PBEsol gives a neutral Mg vacancy defect (VMg) in CsRbMg2Sb2 in P4mm (calculated in a cell of 24 atoms) (remark: doubtful: the moment doesn't fit the electron count, so bands are partly filled on this k-mesh) a net spin magnetisation per cell of 1.489 Bohr magnetons and a maximum spin magnetic moment on a single atom of 0.187 Bohr magnetons.

r²SCAN gives the (001) surface of TiTa2Nb6 in C2/m (10.0 Å film) an average nearest-neighbour interatomic distance of 2.718 Å, a height difference between the highest and lowest nuclei in the film of 8.875 Å and a minimum interatomic distance of 2.591 Å.

r2SCAN+rVV10 predicts that Mo3Re2S7Te3 in Cm has a lattice constant a of 13.24 Å, a unit-cell edge length b of 3.222 Å and a unit-cell parameter c of 15.09 Å.

CAM-B3LYP+SOC gives neutral W on the Mo site (WMo) (site 2 of 3) in WMo3Se2Te6 in Cm (calculated in a cell of 24 atoms) (remark: doubtful: the k-mesh, or the interpolation on it, may be too coarse) a theoretical largest energy gap near the Fermi level of 2.195 eV and a theoretical occupied-unoccupied gap of 2.195 eV.

r2SCAN+SOC predicts that RuNi3Si8 in Fmmm has an electronic DOS in a window of about ±0.4 eV centered on the Fermi energy of 0.204 states/eV per atom.

MACE-MPA-0 (machine-learned potential) predicts that the (001) surface plane of GdLuO3 in Pnma (slab thickness = 11.2 Å) has a surface formation energy of 1.35 J m-2.

HSE06 gives FrLiPo in P4/nmm an average volume per atom of 39.2 A^3/atom.

HSE06 gives Cd on the Ag site (CdAg) in TiMo5IrAg in Pmm2 (1 out of 4) a ΔE_sub of -0.20 eV.

HSE06 gives a neutral S vacancy defect (VS) in BaCu3S3 in R-3 (supercell size: 28 atoms, reference: pure elements) (remark: doubtful: it includes the strain energy of another functional's geometry) a formation enthalpy of 0.47 eV.

LDA predicts that Sb on the Si site (SbSi) in Co2FeSi in Fm-3m (1 out of 8) (remark: doubtful: it includes the strain energy of another functional's geometry) has a ΔE_sub of 2.35 eV.

r²SCAN predicts that MoGeSi in P4/mmm has an average volume per atom of 14.2 A^3/atom.

r²SCAN gives the (11-20) surface plane of RbLiPdF6 in P312 (slab thickness = 10.5 Å) an electron affinity χ of 7.40 eV.